Relaxed structures from a DFT study of Cr on Si's site at the Si core of the Frank partial of vacancy type in SiC (P63mc)

They can include metastable forms and reference structures, such as a clean host or a free molecule. Learned potentials proposed many of the starting structures, and made any amorphous part.

The defect in the dipole's cell (C360CrSi359, net moment 2 μB), relaxed in r2SCAN:
720
Lattice="15.9459 -19.0004 0.0069 16.0182 19.0004 0.1043 0 0 12.3107" pbc="T T T"
Si 19.466 -8.437 0.046
C 14.192 -6.488 0.05
C 19.462 -6.549 0.063
Si 15.978 -5.93 0.068
Si 21.217 -5.867 0.067
C 16.029 -4.06 0.105
C 21.25 -4.003 0.093
C 10.709 -3.706 0.068
Si 17.793 -3.439 0.111
Si 12.548 -3.335 0.104
C 8.989 2.866 0.12
Si 21.25 3.989 0.147
C 10.688 5.607 0.118
Si 7.117 5.748 0.067
C 16.011 5.93 0.124
C 21.277 5.85 0.107
Si 12.458 6.375 0.12
Si 17.771 6.571 0.116
C 7.125 7.659 0.065
C 12.469 8.254 0.097
C 17.77 8.463 0.091
Si 10.661 8.683 0.087
Si 15.993 9.078 0.091
C 10.667 10.563 0.066
C 17.873 -1.566 0.151
C 12.691 -1.51 0.188
Si 10.981 -0.869 0.237
Si 16.133 -0.936 0.162
Si 21.36 -0.92 0.152
C 16.127 0.93 0.195
Si 19.541 1.549 0.224
Si 14.391 1.55 0.209
C 14.295 3.41 0.164
C 19.494 3.42 0.157
Si 10.734 3.747 0.155
Si 16.033 4.056 0.154
C 11.043 0.919 0.295
C 21.278 0.911 0.305
Si 9.223 1.025 0.399
Si 6.356 0.233 1.222
C 4.493 -0.356 1.344
C 25.257 0.451 1.346
C 7.999 -3.315 1.406
C 2.629 -2.9 1.443
Si 4.458 -2.304 1.417
Si 0.789 0.324 1.423
C 16.782 -16.753 1.468
C 18.616 -14.201 1.519
C 13.232 -14.038 1.499
Si 15.03 -13.489 1.512
Si 20.404 -13.519 1.547
C 15.04 -11.57 1.542
C 9.73 -11.098 1.518
Si 13.284 -10.822 1.536
C 7.945 -8.385 1.501
Si 11.512 -8.146 1.538
C 6.165 -5.673 1.476
Si 7.97 -5.222 1.462
Si 24.228 -1.118 1.539
C 30.894 -0.305 1.535
Si 27.186 0.528 1.478
C 6.349 2.286 1.479
Si 2.664 2.878 1.468
C 20.399 -11.59 1.574
Si 18.605 -10.997 1.562
C 18.594 -9.097 1.581
C 13.263 -8.93 1.555
C 23.916 -8.717 1.601
Si 16.826 -8.458 1.577
Si 22.088 -8.316 1.596
C 16.838 -6.569 1.604
C 22.016 -6.473 1.612
C 11.518 -6.264 1.556
Si 18.604 -5.94 1.614
Si 13.337 -5.831 1.592
Cr 23.862 -5.796 1.599
C 18.645 -4.067 1.643
C 13.397 -3.982 1.639
C 23.866 -3.897 1.597
Si 20.396 -3.409 1.642
Si 9.817 -3.009 1.61
Si 25.515 -2.984 1.592
C 29.113 -2.931 1.565
C 27.364 2.519 1.561
Si 29.186 3.025 1.574
Si 8.038 3.309 1.632
Si 23.878 3.798 1.577
C 8.028 5.22 1.618
C 23.933 5.645 1.588
Si 25.754 6.003 1.601
Si 9.774 6.101 1.647
Si 20.416 6.508 1.643
C 9.792 7.989 1.628
Si 7.978 8.385 1.606
C 15.124 8.423 1.635
C 20.418 8.391 1.621
Si 23.994 8.724 1.608
Si 13.33 8.942 1.631
Si 18.656 9.078 1.625
C 13.322 10.842 1.608
C 18.643 10.976 1.606
Si 11.513 11.301 1.602
Si 22.203 11.417 1.602
Si 16.86 11.634 1.603
C 11.503 13.218 1.588
C 16.844 13.556 1.582
Si 13.224 14.089 1.58
Si 18.641 14.175 1.575
Si 14.974 16.756 1.553
Si 15.182 -3.418 1.65
C 15.278 -1.554 1.699
C 20.491 -1.548 1.684
Si 13.55 -0.915 1.725
Si 18.732 -0.939 1.694
Si 16.96 1.561 1.733
C 11.68 3.322 1.706
C 16.897 3.438 1.697
C 22.093 3.356 1.691
Si 13.411 3.99 1.697
Si 18.643 4.054 1.692
C 13.373 5.841 1.664
C 18.642 5.931 1.659
Si 15.126 6.537 1.659
C 9.95 -1.178 1.805
C 13.569 0.927 1.758
C 18.698 0.926 1.753
Si 11.829 1.507 1.809
Si 22.169 1.51 1.882
C 8.765 -0.067 2.046
C 7.282 -0.557 2.611
Si 24.48 1.27 2.831
Si 7.181 -2.508 2.9
Si 3.566 0.306 2.916
C 14.04 -16.692 3.003
Si 15.873 -16.098 3.012
C 15.912 -14.173 3.046
Si 12.381 -13.298 3.043
Si 8.846 -7.847 3.04
C 8.832 -5.948 3.018
Si 5.314 -4.946 3.007
C 5.346 -3.002 2.966
C 1.719 -0.324 2.952
C 28.061 -0.27 3.039
C 3.586 2.238 2.998
Si 5.404 2.909 3.026
Si 17.711 -13.557 3.062
C 17.715 -11.638 3.093
C 12.382 -11.384 3.07
Si 15.94 -10.97 3.087
Si 21.259 -10.89 3.125
Si 10.636 -10.568 3.06
C 15.932 -9.075 3.109
C 21.243 -9.007 3.136
C 10.599 -8.677 3.07
Si 14.175 -8.366 3.101
Si 19.466 -8.437 3.13
C 14.192 -6.488 3.128
Si 15.978 -5.93 3.147
Si 10.66 -5.57 3.095
Si 26.539 -5.259 3.141
C 10.709 -3.706 3.145
Si 22.994 -3.34 3.139
C 26.501 -3.332 3.132
Si 28.165 -2.329 3.101
C 23.157 -1.434 3.109
Si 29.961 0.356 3.072
C 24.698 3.09 3.094
Si 26.543 3.324 3.111
C 5.382 4.872 3.079
C 26.6 5.247 3.135
Si 7.117 5.748 3.143
Si 23.075 6.329 3.139
C 7.125 7.658 3.142
C 23.077 8.204 3.145
C 10.667 10.563 3.142
C 21.305 10.848 3.143
C 15.977 10.982 3.147
Si 14.177 11.553 3.143
Si 19.539 11.587 3.141
C 14.152 13.495 3.123
C 19.53 13.508 3.119
Si 15.933 14.189 3.117
C 15.905 16.118 3.095
Si 17.729 16.751 3.083
Si 24.803 -8.033 3.152
C 19.462 -6.55 3.159
C 24.849 -6.17 3.207
Si 21.216 -5.867 3.162
C 16.029 -4.06 3.183
C 21.25 -4.003 3.175
Si 17.793 -3.439 3.189
Si 12.548 -3.335 3.182
C 17.873 -1.566 3.229
Si 16.133 -0.936 3.24
Si 21.36 -0.921 3.228
C 8.989 2.866 3.197
C 14.295 3.41 3.241
C 19.494 3.42 3.235
Si 10.734 3.747 3.232
Si 21.25 3.989 3.225
Si 16.033 4.056 3.232
C 10.688 5.607 3.193
C 16.011 5.93 3.202
C 21.277 5.85 3.184
Si 12.458 6.375 3.197
Si 17.771 6.571 3.193
C 12.469 8.254 3.174
C 17.77 8.463 3.169
Si 10.661 8.683 3.165
Si 21.322 8.957 3.156
Si 15.993 9.078 3.169
C 12.691 -1.51 3.265
Si 10.981 -0.869 3.314
C 16.127 0.93 3.272
Si 19.542 1.548 3.301
Si 14.391 1.55 3.286
C 11.043 0.919 3.373
C 21.279 0.911 3.383
Si 9.223 1.025 3.476
Si 6.356 0.233 4.3
C 4.493 -0.356 4.421
C 25.257 0.457 4.423
C 16.782 -16.753 4.545
Si 7.97 -5.222 4.539
C 7.999 -3.315 4.484
C 2.629 -2.901 4.52
Si 4.458 -2.304 4.494
Si 0.789 0.324 4.501
Si 2.663 2.877 4.546
C 18.616 -14.201 4.597
C 13.232 -14.038 4.577
Si 15.03 -13.489 4.59
Si 20.404 -13.52 4.626
C 15.04 -11.57 4.62
C 9.73 -11.098 4.595
Si 18.604 -10.998 4.64
Si 13.284 -10.822 4.613
C 13.263 -8.93 4.632
C 7.945 -8.385 4.578
Si 11.512 -8.146 4.616
C 11.517 -6.264 4.634
C 6.165 -5.673 4.553
C 29.114 -2.932 4.644
Si 24.227 -1.108 4.616
C 30.893 -0.306 4.613
Si 27.186 0.53 4.555
C 6.349 2.286 4.556
C 27.365 2.52 4.639
Si 14.975 16.756 4.631
C 20.398 -11.592 4.654
C 18.592 -9.099 4.661
C 23.922 -8.747 4.68
Si 16.825 -8.458 4.656
Si 22.115 -8.308 4.674
C 16.835 -6.569 4.685
C 22.114 -6.439 4.691
Si 18.599 -5.938 4.697
Si 13.337 -5.831 4.67
Si 23.862 -5.706 4.698
C 18.643 -4.065 4.722
C 13.397 -3.982 4.716
C 23.843 -3.889 4.685
Si 15.181 -3.418 4.728
Si 20.394 -3.405 4.721
Si 9.817 -3.009 4.687
Si 25.498 -2.978 4.672
Si 29.186 3.026 4.652
Si 8.038 3.309 4.71
Si 23.878 3.799 4.655
C 8.028 5.22 4.696
C 23.933 5.646 4.666
C 13.372 5.841 4.741
C 18.642 5.931 4.736
Si 25.754 6.004 4.678
Si 9.777 6.098 4.725
Si 15.126 6.536 4.736
Si 20.416 6.508 4.721
C 9.797 7.983 4.706
Si 7.981 8.375 4.684
C 15.125 8.423 4.712
C 20.419 8.391 4.699
Si 23.994 8.725 4.686
Si 13.331 8.942 4.709
Si 18.656 9.078 4.703
C 13.322 10.841 4.686
C 18.643 10.976 4.684
Si 11.514 11.301 4.679
Si 22.203 11.417 4.679
Si 16.86 11.634 4.681
C 11.512 13.217 4.673
C 16.844 13.556 4.66
Si 13.227 14.089 4.661
Si 18.641 14.175 4.653
C 15.277 -1.553 4.776
C 20.49 -1.545 4.762
Si 13.55 -0.915 4.803
Si 18.731 -0.938 4.772
C 13.569 0.927 4.835
C 18.697 0.927 4.83
Si 16.96 1.562 4.81
C 11.68 3.322 4.783
C 16.897 3.438 4.774
C 22.093 3.358 4.768
Si 13.411 3.99 4.775
Si 18.643 4.055 4.769
C 9.95 -1.178 4.882
Si 11.829 1.508 4.886
Si 22.168 1.512 4.961
C 8.765 -0.067 5.124
C 7.282 -0.557 5.688
Si 24.478 1.273 5.909
C 5.347 -3.002 6.044
Si 7.181 -2.508 5.977
C 1.719 -0.324 6.03
Si 3.566 0.306 5.994
C 14.04 -16.692 6.081
Si 15.872 -16.098 6.09
C 15.912 -14.173 6.124
Si 17.711 -13.557 6.139
Si 12.381 -13.297 6.121
C 12.382 -11.384 6.148
Si 10.636 -10.568 6.137
C 10.599 -8.677 6.148
Si 8.846 -7.847 6.117
C 8.832 -5.948 6.096
Si 5.314 -4.946 6.084
C 28.059 -0.27 6.117
Si 29.96 0.356 6.149
C 3.586 2.237 6.076
Si 5.404 2.908 6.104
C 17.714 -11.639 6.171
Si 15.94 -10.97 6.165
Si 21.262 -10.886 6.2
C 15.931 -9.075 6.187
C 21.249 -8.998 6.208
Si 14.175 -8.366 6.179
Si 19.469 -8.436 6.205
Si 24.798 -8.039 6.221
C 14.191 -6.488 6.207
C 19.476 -6.548 6.229
C 24.801 -6.169 6.228
Si 15.976 -5.93 6.226
Si 21.231 -5.867 6.232
Si 10.66 -5.57 6.173
Si 26.526 -5.268 6.213
C 10.709 -3.706 6.223
Si 22.987 -3.313 6.217
C 26.495 -3.337 6.206
Si 28.16 -2.333 6.177
C 23.153 -1.418 6.188
C 24.698 3.092 6.172
Si 26.543 3.325 6.188
C 5.382 4.87 6.157
C 26.601 5.247 6.213
Si 7.117 5.746 6.222
Si 23.075 6.33 6.217
C 7.125 7.654 6.22
C 23.077 8.205 6.223
C 17.77 8.463 6.246
Si 10.66 8.683 6.242
Si 21.322 8.957 6.233
Si 15.993 9.078 6.246
C 10.664 10.565 6.22
C 21.305 10.848 6.221
C 15.977 10.982 6.224
Si 14.178 11.553 6.22
Si 19.54 11.587 6.218
C 14.155 13.495 6.202
C 19.53 13.508 6.196
Si 15.934 14.189 6.196
C 15.906 16.118 6.173
Si 17.73 16.751 6.161
C 16.028 -4.059 6.261
C 21.25 -4 6.251
Si 17.792 -3.437 6.267
Si 12.548 -3.335 6.26
C 17.872 -1.565 6.306
C 12.691 -1.51 6.343
Si 16.132 -0.935 6.317
Si 21.357 -0.913 6.307
C 16.126 0.93 6.35
C 8.989 2.865 6.275
C 14.295 3.41 6.319
C 19.493 3.421 6.312
Si 10.734 3.746 6.31
Si 21.249 3.99 6.302
Si 16.033 4.056 6.309
C 10.689 5.605 6.272
C 16.011 5.93 6.279
C 21.277 5.851 6.262
Si 12.458 6.375 6.275
Si 17.771 6.571 6.271
C 12.469 8.254 6.252
Si 10.981 -0.869 6.392
Si 14.39 1.551 6.364
Si 19.54 1.551 6.379
C 11.044 0.919 6.45
C 21.276 0.916 6.46
Si 9.223 1.025 6.554
Si 6.356 0.233 7.378
C 4.493 -0.356 7.499
C 25.258 0.46 7.5
C 16.782 -16.753 7.623
C 6.165 -5.673 7.631
Si 7.97 -5.222 7.617
C 7.999 -3.315 7.561
C 2.63 -2.901 7.598
Si 4.458 -2.304 7.572
Si 0.789 0.324 7.578
Si 27.186 0.531 7.633
C 6.349 2.286 7.634
Si 2.664 2.877 7.623
C 18.616 -14.201 7.674
C 13.232 -14.038 7.655
Si 15.03 -13.489 7.667
Si 20.405 -13.519 7.703
C 15.039 -11.571 7.698
C 20.399 -11.589 7.729
C 9.73 -11.098 7.673
Si 18.605 -10.998 7.717
Si 13.284 -10.822 7.691
C 18.594 -9.098 7.737
C 13.263 -8.93 7.71
Si 16.826 -8.458 7.733
C 7.945 -8.385 7.656
Si 11.512 -8.146 7.694
C 11.517 -6.264 7.712
Si 13.335 -5.831 7.747
Si 25.497 -2.976 7.747
C 29.112 -2.933 7.721
Si 24.227 -1.103 7.694
C 30.893 -0.306 7.691
C 27.365 2.52 7.717
Si 29.187 3.026 7.729
Si 23.878 3.799 7.733
C 23.933 5.646 7.744
C 11.501 13.215 7.744
C 16.846 13.556 7.737
Si 13.222 14.088 7.735
Si 18.642 14.175 7.73
Si 14.974 16.755 7.708
C 23.923 -8.748 7.756
Si 22.116 -8.307 7.751
C 16.839 -6.568 7.76
C 22.115 -6.438 7.766
Si 18.605 -5.938 7.77
Si 23.862 -5.708 7.756
C 18.643 -4.064 7.798
C 13.396 -3.982 7.794
C 23.841 -3.888 7.753
Si 15.18 -3.417 7.806
Si 20.393 -3.405 7.798
Si 9.817 -3.009 7.765
C 20.489 -1.544 7.839
Si 18.73 -0.937 7.85
Si 8.038 3.308 7.788
C 22.093 3.359 7.846
Si 18.642 4.055 7.847
C 8.029 5.219 7.774
C 13.372 5.842 7.819
C 18.642 5.932 7.814
Si 25.754 6.004 7.756
Si 9.777 6.098 7.802
Si 15.126 6.536 7.814
Si 20.416 6.508 7.799
C 9.797 7.982 7.784
Si 7.981 8.374 7.761
C 15.124 8.423 7.79
C 20.419 8.391 7.777
Si 23.994 8.725 7.763
Si 13.33 8.942 7.787
Si 18.657 9.077 7.781
C 13.321 10.842 7.763
C 18.644 10.976 7.761
Si 11.512 11.299 7.757
Si 22.203 11.417 7.757
Si 16.861 11.634 7.759
C 15.277 -1.553 7.854
Si 13.55 -0.915 7.88
C 13.569 0.927 7.913
C 18.696 0.928 7.908
Si 16.959 1.562 7.888
C 11.68 3.322 7.861
C 16.896 3.439 7.852
Si 13.411 3.99 7.853
C 9.95 -1.178 7.96
Si 11.829 1.507 7.964
Si 22.167 1.514 8.038
C 8.765 -0.067 8.202
C 7.282 -0.557 8.766
Si 24.479 1.273 8.987
C 5.347 -3.002 9.122
Si 7.181 -2.508 9.055
C 1.719 -0.324 9.107
Si 3.566 0.306 9.071
C 14.04 -16.692 9.159
Si 15.873 -16.098 9.168
C 15.912 -14.173 9.201
Si 17.711 -13.557 9.217
Si 12.381 -13.297 9.199
C 17.714 -11.638 9.248
C 12.382 -11.384 9.225
Si 15.94 -10.97 9.242
Si 10.636 -10.568 9.215
C 10.599 -8.677 9.226
Si 8.846 -7.847 9.195
C 8.832 -5.948 9.174
Si 5.314 -4.946 9.162
C 28.06 -0.27 9.194
Si 29.961 0.356 9.227
C 3.586 2.237 9.154
Si 5.404 2.908 9.181
C 5.382 4.871 9.234
C 15.906 16.118 9.25
Si 17.729 16.751 9.238
Si 21.262 -10.886 9.276
C 15.931 -9.075 9.263
C 21.249 -8.998 9.284
Si 14.175 -8.366 9.256
Si 19.47 -8.436 9.281
Si 24.798 -8.039 9.294
C 14.191 -6.488 9.283
C 19.476 -6.548 9.304
C 24.802 -6.169 9.282
Si 15.976 -5.93 9.3
Si 21.231 -5.867 9.306
Si 10.66 -5.57 9.251
Si 26.526 -5.267 9.288
C 16.028 -4.059 9.338
C 21.25 -4 9.327
C 10.709 -3.706 9.301
Si 17.792 -3.437 9.343
Si 12.548 -3.335 9.337
Si 22.987 -3.313 9.287
C 26.495 -3.337 9.282
Si 28.16 -2.333 9.254
C 23.153 -1.418 9.264
C 24.698 3.092 9.25
Si 26.543 3.325 9.266
C 26.601 5.247 9.29
C 10.689 5.605 9.35
Si 7.117 5.747 9.299
C 21.277 5.851 9.34
Si 23.075 6.329 9.294
Si 17.771 6.571 9.349
C 7.125 7.654 9.298
C 23.077 8.204 9.301
C 12.469 8.254 9.33
C 17.77 8.463 9.324
Si 10.66 8.683 9.32
Si 21.322 8.957 9.311
Si 15.993 9.078 9.324
C 10.664 10.565 9.299
C 21.305 10.848 9.299
C 15.977 10.982 9.302
Si 14.178 11.553 9.297
Si 19.54 11.587 9.296
C 14.155 13.495 9.275
C 19.53 13.508 9.274
Si 15.934 14.189 9.271
C 17.872 -1.564 9.384
C 12.691 -1.51 9.421
Si 16.132 -0.935 9.395
Si 21.357 -0.913 9.384
C 16.126 0.93 9.428
Si 14.39 1.551 9.442
C 8.989 2.865 9.353
C 14.295 3.41 9.397
C 19.493 3.421 9.39
Si 10.734 3.746 9.388
Si 21.25 3.989 9.38
Si 16.033 4.057 9.387
C 16.011 5.93 9.357
Si 12.458 6.375 9.353
Si 10.98 -0.869 9.47
C 11.043 0.919 9.528
C 21.276 0.916 9.538
Si 19.539 1.551 9.456
Si 9.223 1.025 9.632
Si 6.356 0.233 10.456
C 7.999 -3.315 10.639
Si 4.458 -2.304 10.65
C 4.493 -0.356 10.577
C 25.258 0.457 10.579
C 16.782 -16.753 10.701
C 13.232 -14.038 10.732
Si 15.03 -13.489 10.745
C 7.945 -8.385 10.734
C 6.165 -5.673 10.709
Si 7.97 -5.222 10.695
C 2.629 -2.901 10.676
Si 0.789 0.324 10.656
Si 27.186 0.53 10.71
C 6.349 2.286 10.712
Si 2.663 2.877 10.701
C 18.616 -14.201 10.752
Si 20.404 -13.52 10.779
C 15.04 -11.57 10.775
C 20.398 -11.592 10.805
C 9.73 -11.098 10.751
Si 18.604 -10.998 10.793
Si 13.284 -10.822 10.769
C 18.593 -9.099 10.812
C 13.263 -8.93 10.787
C 23.923 -8.746 10.832
Si 16.825 -8.458 10.809
Si 22.115 -8.307 10.828
Si 11.512 -8.146 10.771
C 16.836 -6.568 10.834
C 22.115 -6.439 10.841
C 11.517 -6.264 10.789
Si 18.599 -5.937 10.842
Si 13.337 -5.831 10.825
Si 23.863 -5.706 10.814
C 23.843 -3.888 10.821
Si 9.817 -3.009 10.843
Si 25.498 -2.977 10.822
C 29.114 -2.932 10.797
Si 24.226 -1.107 10.772
C 30.894 -0.305 10.768
C 27.365 2.52 10.794
Si 29.187 3.026 10.807
Si 23.878 3.798 10.811
C 23.933 5.645 10.821
Si 25.754 6.003 10.834
Si 7.981 8.375 10.838
Si 23.994 8.725 10.841
C 13.322 10.841 10.84
C 18.643 10.976 10.839
Si 11.514 11.301 10.834
Si 22.203 11.417 10.835
Si 16.86 11.634 10.836
C 11.513 13.217 10.815
C 16.844 13.556 10.815
Si 13.227 14.09 10.809
Si 18.641 14.175 10.808
Si 14.975 16.756 10.785
C 18.643 -4.064 10.875
C 13.397 -3.982 10.872
Si 15.181 -3.418 10.883
Si 20.394 -3.405 10.874
C 15.277 -1.553 10.932
C 20.49 -1.545 10.916
Si 18.731 -0.938 10.928
Si 8.038 3.309 10.866
C 11.68 3.322 10.939
C 16.897 3.438 10.93
C 22.093 3.357 10.924
Si 13.411 3.99 10.931
Si 18.643 4.055 10.925
C 8.028 5.22 10.852
C 13.372 5.841 10.897
C 18.642 5.931 10.892
Si 9.777 6.098 10.88
Si 15.126 6.536 10.892
Si 20.416 6.508 10.877
C 9.797 7.983 10.862
C 15.125 8.423 10.868
C 20.419 8.391 10.854
Si 13.331 8.942 10.864
Si 18.656 9.078 10.858
C 9.95 -1.178 11.038
Si 13.55 -0.915 10.958
C 13.569 0.927 10.991
C 18.697 0.927 10.986
Si 11.829 1.508 11.042
Si 16.96 1.562 10.966
Si 22.168 1.511 11.115
C 8.765 -0.067 11.28
C 7.282 -0.557 11.844
Si 7.181 -2.508 12.133
Si 3.566 0.306 12.149
Si 24.479 1.27 12.066
C 14.04 -16.692 12.236
Si 15.873 -16.098 12.245
Si 5.314 -4.946 12.24
C 5.346 -3.002 12.2
C 1.719 -0.324 12.185
C 3.586 2.238 12.231
C 15.912 -14.173 12.279
Si 17.711 -13.557 12.294
Si 12.381 -13.298 12.276
C 17.715 -11.638 12.326
C 12.382 -11.384 12.303
Si 15.94 -10.97 12.32
Si 10.636 -10.568 12.293
C 15.932 -9.074 12.341
C 10.599 -8.677 12.304
Si 14.175 -8.366 12.334
Si 8.846 -7.847 12.273
C 24.852 -6.169 12.301
C 8.832 -5.948 12.251
Si 10.66 -5.57 12.328
Si 28.165 -2.329 12.33
C 23.156 -1.433 12.343
C 28.062 -0.27 12.271
Si 29.962 0.356 12.304
Si 5.404 2.909 12.259
C 24.698 3.09 12.328
Si 26.543 3.324 12.344
C 5.382 4.872 12.312
Si 15.932 14.189 12.35
C 15.905 16.118 12.328
Si 17.729 16.751 12.316
Si 21.259 -10.889 12.352
C 21.243 -9.006 12.356
Si 24.804 -8.033 12.362
Si 26.54 -5.259 12.359
Si 22.994 -3.339 12.365
C 26.501 -3.332 12.356
C 26.6 5.246 12.368
Si 23.075 6.329 12.372
C 23.077 8.204 12.378
Si 21.322 8.957 12.389
C 21.305 10.848 12.376
C 15.977 10.982 12.38
Si 14.177 11.553 12.375
Si 19.539 11.587 12.374
C 14.152 13.495 12.354
C 19.53 13.508 12.352
